Relaxed structures from a DFT study of the etch step (*N)SiCl3 + HCl(g) + H2O(g) → *NH + H2O(g) + SiCl4(g) (HCl breaking the last Si-N back bond, with H2O as the proton's relay; once the site has reacted with 2 HCl) on β-Si3N4(0001) with 6.0 Cl and 6.0 NH per nm²

They can include metastable forms, forms that only their symmetry keeps from distorting, and reference structures, such as a clean host or a free molecule. Many lattices were held, and may come from another functional. Learned potentials proposed many of the starting structures, and made any amorphous part.

A slab (12 Cl, 32 H, 60 N, 1 O and 45 Si atoms), relaxed in r2SCAN+rVV10 with the first 60 atoms held:
150
Lattice="13.1581 0 0 -6.5791 11.3953 0 0 0 27.5" pbc="T T F"
H 10.907 0.976 6
H 6.859 1.361 6
H 1.971 1.461 6
H 4.328 4.775 6
H 0.28 5.159 6
H 8.55 5.26 6
H -2.251 8.573 6
H 6.859 8.958 6
H 1.971 9.058 6
H 4.546 1.866 6.36
H -0.657 2.727 6.36
H 9.269 3.005 6.359
H -2.033 5.664 6.36
H 5.922 6.525 6.36
H 2.689 6.803 6.359
H 4.546 9.463 6.36
H -0.657 10.323 6.36
H -3.89 10.602 6.359
N 8.772 0 7.197
Si 10.487 0.212 7.197
Si 7.731 1.379 7.197
Si 1.52 2.207 7.197
N -0.203 2.392 7.197
N 4.609 2.426 7.197
N 8.752 2.779 7.197
N 2.193 3.798 7.197
Si 3.908 4.011 7.197
Si 1.152 5.177 7.197
Si 8.099 6.006 7.197
N -1.97 6.225 7.197
N 6.376 6.191 7.197
N 2.173 6.577 7.197
N -4.386 7.597 7.197
Si -2.672 7.809 7.197
Si 7.731 8.975 7.197
Si 1.52 9.804 7.197
N -0.203 9.989 7.197
N 4.609 10.023 7.197
N -4.406 10.375 7.197
N 4.386 0 8.649
N 10.985 1.02 8.649
N 1.97 1.372 8.649
N 6.783 1.406 8.649
Si 5.059 1.591 8.649
Si -1.152 2.42 8.649
Si 9.251 3.586 8.649
N -2.193 3.799 8.649
N 4.406 4.818 8.649
N 0.203 5.205 8.649
N 8.549 5.171 8.649
Si -1.52 5.389 8.649
Si 5.427 6.218 8.649
Si 2.672 7.384 8.649
N 4.386 7.597 8.649
N -2.173 8.617 8.649
N 1.97 8.969 8.649
N 6.782 9.003 8.649
Si 5.059 9.188 8.649
Si -1.152 10.017 8.649
Si -3.908 11.183 8.649
N 8.772 0.005 10.104
Si 10.489 0.207 10.094
Si 7.734 1.39 10.098
Si 1.503 2.212 10.096
N -0.218 2.403 10.086
N 4.632 2.426 10.089
N 8.757 2.794 10.098
Si 3.918 4.001 10.12
Si 1.159 5.185 10.119
Si 8.087 6.004 10.095
N -1.929 6.222 10.1
N 6.357 6.175 10.092
N 2.176 6.589 10.093
N 8.773 7.59 10.108
Si -2.663 7.799 10.1
Si 7.742 8.98 10.095
Si 1.513 9.811 10.094
N -0.211 9.986 10.094
N 4.615 10.017 10.091
N -4.389 10.372 10.1
N 2.199 3.802 10.181
N 10.985 1.02 11.543
N 2.006 1.343 11.457
N 6.779 1.405 11.548
Si 5.06 1.574 11.539
N 8.559 5.184 11.545
Si 5.415 6.223 11.549
Si 2.669 7.404 11.544
N -2.183 8.626 11.548
N 1.977 8.981 11.544
N 6.793 9.022 11.549
Si 5.073 9.194 11.548
Si -1.153 2.42 11.552
Si 9.257 3.603 11.556
N -2.184 3.804 11.637
N 4.386 4.813 11.603
N 0.247 5.178 11.606
Si -1.489 5.38 11.56
N 4.385 7.606 11.633
Si -1.148 10.006 11.558
Si -3.901 11.184 11.562
N -2.183 11.379 11.651
H 2.188 1.951 12.25
N 4.465 2.431 12.879
N -0.157 2.491 12.927
N 8.734 2.724 12.915
N -2.08 6.262 12.881
N 6.476 6.305 12.863
N 2.186 6.51 12.905
N -0.138 9.981 12.925
N 4.572 10.078 12.913
N 8.765 0.001 13.042
Si 10.454 0.221 12.978
Si 7.733 1.362 12.987
Si 8.14 6.067 12.965
Si -2.682 7.831 12.992
Si 7.74 8.997 12.991
Si 1.538 9.817 12.99
N -4.474 10.402 12.98
Si 3.981 4.029 13.099
Si 1.169 5.169 13.091
N -4.377 7.65 13.071
H 0.376 1.662 13.156
H 4.371 1.849 13.705
N 2.321 3.985 13.744
H -2.158 5.714 13.728
H 2.74 6.719 13.73
H 6.045 6.665 13.704
H -0.658 2.779 13.757
H 9.172 2.997 13.787
H 4.493 9.529 13.76
H -0.591 10.265 13.787
H -4.02 10.65 13.859
Cl 4.962 4.829 14.734
Cl -0.052 5.422 14.735
Cl 10.935 1.064 14.796
Cl 6.712 1.37 14.763
Cl 8.619 5.18 14.772
Cl -2.133 8.652 14.79
Cl 2.07 8.929 14.773
Cl 6.66 8.913 14.783
Si 2.209 3.504 15.415
Cl 3.645 2.124 15.921
Cl 0.542 2.43 15.964
H -4.929 10.083 16.144
O -4.277 10.794 16.094
H 1.818 0.214 16.284
Cl 2.395 4.983 16.803
H -2.773 10.674 17.024
Cl -1.606 10.674 17.619

A slab (8 Cl, 30 H, 60 N and 44 Si atoms), relaxed in r2SCAN+rVV10 with the first 60 atoms held:
142
Lattice="13.1581 0 0 -6.5791 11.3953 0 0 0 27.5" pbc="T T F"
H 10.907 0.976 6
H 6.859 1.361 6
H 1.971 1.461 6
H 4.328 4.775 6
H 0.28 5.159 6
H 8.55 5.26 6
H -2.251 8.573 6
H 6.859 8.958 6
H 1.971 9.058 6
H 4.546 1.866 6.36
H -0.657 2.727 6.36
H 9.269 3.005 6.359
H -2.033 5.664 6.36
H 5.922 6.525 6.36
H 2.689 6.803 6.359
H 4.546 9.463 6.36
H -0.657 10.323 6.36
H -3.89 10.602 6.359
N 8.772 0 7.197
Si 10.487 0.212 7.197
Si 7.731 1.379 7.197
Si 1.52 2.207 7.197
N -0.203 2.392 7.197
N 4.609 2.426 7.197
N 8.752 2.779 7.197
N 2.193 3.798 7.197
Si 3.908 4.011 7.197
Si 1.152 5.177 7.197
Si 8.099 6.006 7.197
N -1.97 6.225 7.197
N 6.376 6.191 7.197
N 2.173 6.577 7.197
N -4.386 7.597 7.197
Si -2.672 7.809 7.197
Si 7.731 8.975 7.197
Si 1.52 9.804 7.197
N -0.203 9.989 7.197
N 4.609 10.023 7.197
N -4.406 10.375 7.197
N 4.386 0 8.649
N 10.985 1.02 8.649
N 1.97 1.372 8.649
N 6.783 1.406 8.649
Si 5.059 1.591 8.649
Si -1.152 2.42 8.649
Si 9.251 3.586 8.649
N -2.193 3.799 8.649
N 4.406 4.818 8.649
N 0.203 5.205 8.649
N 8.549 5.171 8.649
Si -1.52 5.389 8.649
Si 5.427 6.218 8.649
Si 2.672 7.384 8.649
N 4.386 7.597 8.649
N -2.173 8.617 8.649
N 1.97 8.969 8.649
N 6.782 9.003 8.649
Si 5.059 9.188 8.649
Si -1.152 10.017 8.649
Si -3.908 11.183 8.649
N 8.774 0.003 10.102
Si 10.491 0.205 10.095
Si 7.738 1.387 10.097
Si 1.503 2.217 10.087
N -0.221 2.399 10.094
N 4.634 2.421 10.101
N 8.757 2.794 10.102
N 2.197 3.802 10.131
Si 3.914 4 10.109
Si 1.159 5.182 10.104
Si 8.092 6.005 10.097
N -1.954 6.218 10.099
N 6.364 6.184 10.097
N 2.177 6.589 10.095
N 8.772 7.592 10.108
Si -2.669 7.8 10.097
Si 7.74 8.979 10.097
Si 1.518 9.808 10.095
N -0.209 9.98 10.094
N 4.62 10.014 10.096
N -4.388 10.368 10.095
N 2.025 1.343 11.438
N 10.974 1.021 11.546
N -2.186 8.621 11.549
N 1.993 8.984 11.544
Si -3.891 11.184 11.548
N 6.79 1.387 11.551
Si 5.071 1.57 11.553
Si -1.153 2.415 11.563
Si 9.258 3.601 11.561
N 4.399 4.813 11.575
N 0.217 5.185 11.563
N 8.569 5.188 11.552
Si -1.5 5.387 11.559
Si 5.422 6.211 11.558
Si 2.672 7.398 11.551
N 4.391 7.597 11.644
N 6.797 9.011 11.557
Si 5.076 9.185 11.555
Si -1.143 9.996 11.557
N -2.183 3.803 11.657
N -2.173 11.373 11.659
H 2.212 1.98 12.207
N 4.56 2.438 12.927
N 8.728 2.725 12.924
N 6.453 6.224 12.91
N -2.006 6.279 12.92
N 2.142 6.532 12.914
N -0.128 9.966 12.924
N 4.584 10.076 12.92
Si 10.465 0.217 12.987
Si 7.744 1.355 12.986
N -0.165 2.394 12.952
Si 3.945 4.007 13.036
Si 1.161 5.155 13.013
Si 8.129 6.046 12.984
Si -2.683 7.819 12.991
Si 7.743 8.986 13.002
Si 1.551 9.812 12.99
N -4.456 10.389 12.964
H 0.305 1.512 13.127
N -4.377 7.627 13.063
N 2.195 11.393 13.056
N 2.261 3.879 13.229
H 4.652 1.924 13.795
H -0.649 2.68 13.793
H 9.178 2.994 13.791
H 1.92 3.106 13.783
H -2.006 5.748 13.783
H 6.001 6.508 13.772
H 2.666 6.739 13.757
H 4.569 9.544 13.782
H -0.583 10.249 13.783
H -3.88 10.545 13.785
Cl 10.953 1.051 14.819
Cl 6.737 1.348 14.796
Cl 4.601 4.829 14.827
Cl 0.097 5.164 14.793
Cl 8.635 5.166 14.785
Cl -2.183 8.705 14.794
Cl 2.073 8.944 14.791
Cl 6.721 8.951 14.801
